With r2SCAN+rVV10, we obtain for Zn-substituted Pbca Hf<sub>0.5</sub>Zr<sub>0.5</sub>O<sub>2</sub> (antipolar orthorhombic), Zn/(all cations) = 3.12%, compensating O vacancy site fraction = 1.56% (epitaxially strained to the (111) plane of the polar phase at 0% biaxial strain, in its own lowest-energy orientation, single Zr<sub>16</sub>Hf<sub>15</sub>ZnO<sub>63</sub> SQS) (remark: not checked against measurements) a shortest pseudocubic lattice parameter of 5.024 Å, a b<sub>pc</sub> (a<sub>pc</sub> ≤ b<sub>pc</sub> ≤ c<sub>pc</sub>) of 5.077 Å and a long-axis lattice parameter of the pseudocubic cell of 5.246 Å.
Calculations on Ho-doped m-Hf<sub>0.5</sub>Zr<sub>0.5</sub>O<sub>2</sub> (P21/c), 18.8 cat% Ho, with 4.69% compensating O vacancies (0 GPa, Hf<sub>13</sub>Zr<sub>13</sub>Ho<sub>6</sub>O<sub>61</sub> quasirandom supercell, single configuration) with HSE06 (remark: not checked against measurements) yield a shortest pseudocubic lattice parameter of 5.207 Å, a b<sub>pc</sub> (a<sub>pc</sub> ≤ b<sub>pc</sub> ≤ c<sub>pc</sub>) of 5.218 Å and a long-axis lattice parameter of the pseudocubic cell of 5.349 Å.
With PBEsol, we obtain for Ba-substituted Pbca Hf<sub>0.5</sub>Zr<sub>0.5</sub>O<sub>2</sub> (antipolar orthorhombic), Ba/(all cations) = 3.12%, compensating O vacancy site fraction = 1.56% (epitaxially strained to the (001) plane of the polar phase at 0% biaxial strain, in its own lowest-energy orientation, single Zr<sub>16</sub>Hf<sub>15</sub>BaO<sub>63</sub> SQS) (remark: not checked against measurements) a shortest pseudocubic lattice parameter of 5.037 Å, a b<sub>pc</sub> (a<sub>pc</sub> ≤ b<sub>pc</sub> ≤ c<sub>pc</sub>) of 5.081 Å and a long-axis lattice parameter of the pseudocubic cell of 5.262 Å.
With r2SCAN+rVV10, we obtain for Er-substituted Pbca HfO<sub>2</sub> (antipolar orthorhombic), Er/(all cations) = 6.25%, compensating O vacancy site fraction = 1.56% (epitaxially strained to the (001) plane of the polar phase at 0% biaxial strain, in its own lowest-energy orientation, single Hf<sub>30</sub>Er<sub>2</sub>O<sub>63</sub> SQS) (remark: not checked against measurements) a shortest pseudocubic lattice parameter of 5.032 Å, a b<sub>pc</sub> (a<sub>pc</sub> ≤ b<sub>pc</sub> ≤ c<sub>pc</sub>) of 5.060 Å and a long-axis lattice parameter of the pseudocubic cell of 5.244 Å.
With r2SCAN+rVV10, we obtain for Ca,Nb co-doped antipolar orthorhombic Pbca ZrO<sub>2</sub> with 3.12% Ca and 6.25% Nb on the cation sites (0 GPa, Zr<sub>29</sub>Nb<sub>2</sub>CaO<sub>64</sub> quasirandom supercell, single configuration) (remark: not checked against measurements) a shortest pseudocubic lattice parameter of 5.028 Å, a b<sub>pc</sub> (a<sub>pc</sub> ≤ b<sub>pc</sub> ≤ c<sub>pc</sub>) of 5.084 Å and a long-axis lattice parameter of the pseudocubic cell of 5.257 Å.
Calculations on t-ZrO<sub>2</sub>:Al (P42/nmc) with 12.5% Al on the cation sublattice and 3.12% charge-compensating V_O on the O sublattice (epitaxially strained to the (111) plane of the polar phase at +2% biaxial strain, in its own lowest-energy orientation, single Zr<sub>28</sub>Al<sub>4</sub>O<sub>62</sub> SQS) with r2SCAN+rVV10 (remark: not checked against measurements; the tetragonal cell is distorted, and is tetragonal only on average) yield a shortest pseudocubic lattice parameter of 5.081 Å, a b<sub>pc</sub> (a<sub>pc</sub> ≤ b<sub>pc</sub> ≤ c<sub>pc</sub>) of 5.105 Å and a long-axis lattice parameter of the pseudocubic cell of 5.230 Å.
Calculations on monoclinic (P21/c) HfO2 with La on 6.25% of the cation sites and compensating vacancies on 1.56% of the O sites (clamped to the polar phase's (001) plane at 0% biaxial strain, in its own lowest orientation, one quasi-random Hf30La2O63 cell) with LDA (remark: not checked against measurements) yield a shortest pseudocubic lattice parameter of 5.003 Å, a b<sub>pc</sub> (a<sub>pc</sub> ≤ b<sub>pc</sub> ≤ c<sub>pc</sub>) of 5.211 Å and a long-axis lattice parameter of the pseudocubic cell of 5.221 Å.
Calculations on polar orthorhombic (Pca21) HfO2 with Lu on 6.25% of the cation sites and compensating vacancies on 1.56% of the O sites (clamped to the polar phase's (111) plane at -2% biaxial strain, in its own lowest orientation, one quasi-random Hf30Lu2O63 cell) with r2SCAN (remark: not checked against measurements) yield a shortest pseudocubic lattice parameter of 5.017 Å, a b<sub>pc</sub> (a<sub>pc</sub> ≤ b<sub>pc</sub> ≤ c<sub>pc</sub>) of 5.050 Å and a long-axis lattice parameter of the pseudocubic cell of 5.205 Å.
With r2SCAN+rVV10, we obtain for Ce-doped antipolar orthorhombic Pbca ZrO<sub>2</sub> with 12.5% of the cation sites occupied by Ce (epitaxially strained to the (111) plane of the polar phase at +2% biaxial strain, in its own lowest-energy orientation, single Zr<sub>28</sub>Ce<sub>4</sub>O<sub>64</sub> SQS) (remark: not checked against measurements) a shortest pseudocubic lattice parameter of 5.145 Å, a b<sub>pc</sub> (a<sub>pc</sub> ≤ b<sub>pc</sub> ≤ c<sub>pc</sub>) of 5.176 Å and a long-axis lattice parameter of the pseudocubic cell of 5.339 Å.
Calculations on polar orthorhombic (Pca21) Hf0.5Zr0.5O2 with Sr on 3.12% of the cation sites and compensating vacancies on 1.56% of the O sites (clamped to the polar phase's (001) plane at -2% biaxial strain, in its own lowest orientation, one quasi-random Zr16Hf15SrO63 cell) with r2SCAN (remark: not checked against measurements) yield a shortest pseudocubic lattice parameter of 4.956 Å, a b<sub>pc</sub> (a<sub>pc</sub> ≤ b<sub>pc</sub> ≤ c<sub>pc</sub>) of 5.172 Å and a long-axis lattice parameter of the pseudocubic cell of 5.298 Å.
Calculations on polar orthorhombic (Pca21) ZrO2 with Ga on 6.25% of the cation sites and compensating vacancies on 1.56% of the O sites (clamped to the polar phase's (111) plane at +2% biaxial strain, in its own lowest orientation, one quasi-random Zr30Ga2O63 cell) with PBEsol (remark: not checked against measurements) yield a shortest pseudocubic lattice parameter of 5.073 Å, a b<sub>pc</sub> (a<sub>pc</sub> ≤ b<sub>pc</sub> ≤ c<sub>pc</sub>) of 5.088 Å and a long-axis lattice parameter of the pseudocubic cell of 5.294 Å.
With r2SCAN+rVV10, we obtain for antipolar ZrO<sub>2</sub> (Pbca, No. 61) with 3.12% N occupancy of the anion positions and 1.56% of the O positions unoccupied to compensate (pseudomorphic to the polar phase's (111) plane biaxially strained by 0%, adopting its own minimum-energy orientation, Zr<sub>32</sub>O<sub>61</sub>N<sub>2</sub> cell) (remark: not checked against measurements) a shortest pseudocubic lattice parameter of 5.043 Å, a b<sub>pc</sub> (a<sub>pc</sub> ≤ b<sub>pc</sub> ≤ c<sub>pc</sub>) of 5.112 Å and a long-axis lattice parameter of the pseudocubic cell of 5.259 Å.
Calculations on antipolar orthorhombic (Pbca) HfO2 with Al on 6.25% of the cation sites and Mo on 3.12% of the cation sites (stress-free, one quasi-random Hf29Al2MoO64 cell) with r2SCAN+rVV10 (remark: not checked against measurements) yield a shortest pseudocubic lattice parameter of 4.962 Å, a b<sub>pc</sub> (a<sub>pc</sub> ≤ b<sub>pc</sub> ≤ c<sub>pc</sub>) of 5.030 Å and a long-axis lattice parameter of the pseudocubic cell of 5.190 Å.
Calculations on polar orthorhombic (Pca21) Hf<sub>0.5</sub>Zr<sub>0.5</sub>O<sub>2</sub> with Gd on 12.5% of the cation sites and compensating vacancies on 3.12% of the O sites (epitaxially strained to the (111) plane of the polar phase at 0% biaxial strain, in its own lowest-energy orientation, single Hf<sub>14</sub>Zr<sub>14</sub>Gd<sub>4</sub>O<sub>62</sub> SQS) with LDA (remark: not checked against measurements) yield a shortest pseudocubic lattice parameter of 5.050 Å, a b<sub>pc</sub> (a<sub>pc</sub> ≤ b<sub>pc</sub> ≤ c<sub>pc</sub>) of 5.096 Å and a long-axis lattice parameter of the pseudocubic cell of 5.201 Å.
With LDA, we obtain for monoclinic (P21/c) HfO2 with Sr on 6.25% of the cation sites and Ta on 12.5% of the cation sites (stress-free, one quasi-random Hf26Ta4Sr2O64 cell) (remark: not checked against measurements) a shortest pseudocubic lattice parameter of 5.071 Å, a b<sub>pc</sub> (a<sub>pc</sub> ≤ b<sub>pc</sub> ≤ c<sub>pc</sub>) of 5.156 Å and a long-axis lattice parameter of the pseudocubic cell of 5.215 Å.
With r2SCAN, we obtain for Cr-doped orthorhombic Pbcn HfO<sub>2</sub> with 12.5% of cation sites doped and charge-compensating O vacancies on 3.12% of O sites (0 GPa, Hf<sub>28</sub>Cr<sub>4</sub>O<sub>62</sub> quasirandom supercell, single configuration) (remark: not checked against measurements) a shortest pseudocubic lattice parameter of 4.892 Å, a b<sub>pc</sub> (a<sub>pc</sub> ≤ b<sub>pc</sub> ≤ c<sub>pc</sub>) of 5.198 Å and a long-axis lattice parameter of the pseudocubic cell of 5.664 Å.
With r2SCAN, we obtain for m-HfO<sub>2</sub> (P21/c) with 3.12% S on the anion sublattice (unstrained Hf<sub>32</sub>O<sub>62</sub>S<sub>2</sub> supercell) (remark: not checked against measurements) a shortest pseudocubic lattice parameter of 5.132 Å, a b<sub>pc</sub> (a<sub>pc</sub> ≤ b<sub>pc</sub> ≤ c<sub>pc</sub>) of 5.242 Å and a long-axis lattice parameter of the pseudocubic cell of 5.251 Å.
With LDA, we obtain for antipolar orthorhombic (Pbca) Hf0.5Zr0.5O2 with S on 6.25% of the anion sites (stress-free, one quasi-random Hf16Zr16O60S4 cell) (remark: not checked against measurements) a shortest pseudocubic lattice parameter of 5.033 Å, a b<sub>pc</sub> (a<sub>pc</sub> ≤ b<sub>pc</sub> ≤ c<sub>pc</sub>) of 5.051 Å and a long-axis lattice parameter of the pseudocubic cell of 5.265 Å.
With r2SCAN, we obtain for polar orthorhombic (Pca21) Hf0.5Zr0.5O2 with Mg on 6.25% of the cation sites and compensating vacancies on 3.12% of the O sites (clamped to the polar phase's (111) plane at -2% biaxial strain, in its own lowest orientation, one quasi-random Hf15Zr15Mg2O62 cell) (remark: not checked against measurements) a shortest pseudocubic lattice parameter of 5.032 Å, a b<sub>pc</sub> (a<sub>pc</sub> ≤ b<sub>pc</sub> ≤ c<sub>pc</sub>) of 5.052 Å and a long-axis lattice parameter of the pseudocubic cell of 5.204 Å.
With LDA, we obtain for Gd-doped m-Hf<sub>0.75</sub>Zr<sub>0.25</sub>O<sub>2</sub> (P21/c), 12.5 cat% Gd, with 3.12% compensating O vacancies (0 GPa, Hf<sub>21</sub>Zr<sub>7</sub>Gd<sub>4</sub>O<sub>62</sub> quasirandom supercell, single configuration) (remark: not checked against measurements) a shortest pseudocubic lattice parameter of 5.113 Å, a b<sub>pc</sub> (a<sub>pc</sub> ≤ b<sub>pc</sub> ≤ c<sub>pc</sub>) of 5.173 Å and a long-axis lattice parameter of the pseudocubic cell of 5.258 Å.
Calculations on Hf<sub>0.75</sub>Zr<sub>0.25</sub>O<sub>2</sub>:Ti (3.12 cat%) in the monoclinic P21/c phase (0 GPa, Hf<sub>23</sub>Zr<sub>8</sub>TiO<sub>64</sub> quasirandom supercell, single configuration) with LDA (remark: not checked against measurements) yield a shortest pseudocubic lattice parameter of 5.048 Å, a b<sub>pc</sub> (a<sub>pc</sub> ≤ b<sub>pc</sub> ≤ c<sub>pc</sub>) of 5.143 Å and a long-axis lattice parameter of the pseudocubic cell of 5.215 Å.
With PBEsol, we obtain for polar orthorhombic (Pca21) HfO<sub>2</sub> with Y on 6.25% of the cation sites and compensating vacancies on 1.56% of the O sites (epitaxially strained to the (111) plane of the polar phase at +3% biaxial strain, in its own lowest-energy orientation, single Hf<sub>30</sub>Y<sub>2</sub>O<sub>63</sub> SQS) (remark: not checked against measurements) a shortest pseudocubic lattice parameter of 5.102 Å, a b<sub>pc</sub> (a<sub>pc</sub> ≤ b<sub>pc</sub> ≤ c<sub>pc</sub>) of 5.115 Å and a long-axis lattice parameter of the pseudocubic cell of 5.305 Å.
With HSE06, we obtain for P21/c Hf<sub>0.5</sub>Zr<sub>0.5</sub>O<sub>2</sub> co-doped with 6.25% La and 6.25% Y on the cation sublattice, charge-compensated by vacancies on 3.12% of O sites (0 GPa, Hf<sub>14</sub>Zr<sub>14</sub>La<sub>2</sub>Y<sub>2</sub>O<sub>62</sub> quasirandom supercell, single configuration) (remark: not checked against measurements) a shortest pseudocubic lattice parameter of 5.183 Å, a b<sub>pc</sub> (a<sub>pc</sub> ≤ b<sub>pc</sub> ≤ c<sub>pc</sub>) of 5.231 Å and a long-axis lattice parameter of the pseudocubic cell of 5.339 Å.
With PBEsol, we obtain for oxygen-deficient tetragonal ZrO<sub>2</sub> (P42/nmc), 3.12% of O sites vacant with no charge compensation (pseudomorphic to the polar phase's (111) plane biaxially strained by +2%, adopting its own minimum-energy orientation, Zr<sub>32</sub>O<sub>62</sub> cell) (remark: not checked against measurements; the tetragonal cell has distorted in this method) a shortest pseudocubic lattice parameter of 5.100 Å, a b<sub>pc</sub> (a<sub>pc</sub> ≤ b<sub>pc</sub> ≤ c<sub>pc</sub>) of 5.101 Å and a long-axis lattice parameter of the pseudocubic cell of 5.215 Å.
Calculations on Y-substituted Pbca ZrO<sub>2</sub> (antipolar orthorhombic), Y/(all cations) = 12.5%, compensating O vacancy site fraction = 3.12% (epitaxially strained to the (001) plane of the polar phase at 0% biaxial strain, in its own lowest-energy orientation, single Zr<sub>28</sub>Y<sub>4</sub>O<sub>62</sub> SQS) with LDA (remark: not checked against measurements) yield a shortest pseudocubic lattice parameter of 5.050 Å, a b<sub>pc</sub> (a<sub>pc</sub> ≤ b<sub>pc</sub> ≤ c<sub>pc</sub>) of 5.056 Å and a long-axis lattice parameter of the pseudocubic cell of 5.220 Å.
With r2SCAN, we obtain for the P21/c monoclinic phase of ZrO<sub>2</sub> with Zn dopants on 6.25% of cation sites and W co-dopants on 6.25% (0 GPa, Zr<sub>28</sub>Zn<sub>2</sub>W<sub>2</sub>O<sub>64</sub> quasirandom supercell, single configuration) (remark: not checked against measurements) a shortest pseudocubic lattice parameter of 5.136 Å, a b<sub>pc</sub> (a<sub>pc</sub> ≤ b<sub>pc</sub> ≤ c<sub>pc</sub>) of 5.200 Å and a long-axis lattice parameter of the pseudocubic cell of 5.318 Å.
With r2SCAN+rVV10, we obtain for t-ZrO<sub>2</sub>:Eu (P42/nmc) with 12.5% Eu on the cation sublattice and 3.12% charge-compensating V_O on the O sublattice (0 GPa, Zr<sub>28</sub>Eu<sub>4</sub>O<sub>62</sub> quasirandom supercell, single configuration) (remark: not checked against measurements) a shortest pseudocubic lattice parameter of 5.143 Å, a b<sub>pc</sub> (a<sub>pc</sub> ≤ b<sub>pc</sub> ≤ c<sub>pc</sub>) of 5.145 Å and a long-axis lattice parameter of the pseudocubic cell of 5.173 Å.
With r2SCAN, we obtain for t-ZrO<sub>2</sub>:Tb (P42/nmc) with 18.8% Tb on the cation sublattice and 4.69% charge-compensating V_O on the O sublattice (0 GPa, Zr<sub>26</sub>Tb<sub>6</sub>O<sub>61</sub> quasirandom supercell, single configuration) (remark: not checked against measurements; the tetragonal cell has distorted in this method; nearer to cubic than to tetragonal) a shortest pseudocubic lattice parameter of 5.167 Å, a b<sub>pc</sub> (a<sub>pc</sub> ≤ b<sub>pc</sub> ≤ c<sub>pc</sub>) of 5.173 Å and a long-axis lattice parameter of the pseudocubic cell of 5.174 Å.
Calculations on Mg-substituted Pbca Hf<sub>0.75</sub>Zr<sub>0.25</sub>O<sub>2</sub> (antipolar orthorhombic), Mg/(all cations) = 6.25%, compensating O vacancy site fraction = 3.12% (0 GPa, Hf<sub>23</sub>Zr<sub>7</sub>Mg<sub>2</sub>O<sub>62</sub> quasirandom supercell, single configuration) with r2SCAN (remark: not checked against measurements) yield a shortest pseudocubic lattice parameter of 5.018 Å, a b<sub>pc</sub> (a<sub>pc</sub> ≤ b<sub>pc</sub> ≤ c<sub>pc</sub>) of 5.094 Å and a long-axis lattice parameter of the pseudocubic cell of 5.203 Å.
With r2SCAN+rVV10, we obtain for Zn-substituted Pbca ZrO<sub>2</sub> (antipolar orthorhombic), Zn/(all cations) = 3.12%, compensating O vacancy site fraction = 1.56% (epitaxially strained to the (001) plane of the polar phase at +2% biaxial strain, in its own lowest-energy orientation, single Zr<sub>31</sub>ZnO<sub>63</sub> SQS) (remark: not checked against measurements) a shortest pseudocubic lattice parameter of 4.953 Å, a b<sub>pc</sub> (a<sub>pc</sub> ≤ b<sub>pc</sub> ≤ c<sub>pc</sub>) of 5.160 Å and a long-axis lattice parameter of the pseudocubic cell of 5.369 Å.
Calculations on polar orthorhombic (Pca21) Hf<sub>0.5</sub>Zr<sub>0.5</sub>O<sub>2</sub> with Ca on 6.25% of the cation sites and compensating vacancies on 3.12% of the O sites (epitaxially strained to the (111) plane of the polar phase at -2% biaxial strain, in its own lowest-energy orientation, single Hf<sub>15</sub>Zr<sub>15</sub>Ca<sub>2</sub>O<sub>62</sub> SQS) with r2SCAN (remark: not checked against measurements) yield a shortest pseudocubic lattice parameter of 5.025 Å, a b<sub>pc</sub> (a<sub>pc</sub> ≤ b<sub>pc</sub> ≤ c<sub>pc</sub>) of 5.094 Å and a long-axis lattice parameter of the pseudocubic cell of 5.226 Å.
Calculations on Cr-substituted Pbca Hf<sub>0.5</sub>Zr<sub>0.5</sub>O<sub>2</sub> (antipolar orthorhombic), Cr/(all cations) = 18.8%, compensating O vacancy site fraction = 4.69% (0 GPa, Hf<sub>13</sub>Zr<sub>13</sub>Cr<sub>6</sub>O<sub>61</sub> quasirandom supercell, single configuration) with PBEsol (remark: not checked against measurements) yield a shortest pseudocubic lattice parameter of 4.974 Å, a b<sub>pc</sub> (a<sub>pc</sub> ≤ b<sub>pc</sub> ≤ c<sub>pc</sub>) of 5.035 Å and a long-axis lattice parameter of the pseudocubic cell of 5.169 Å.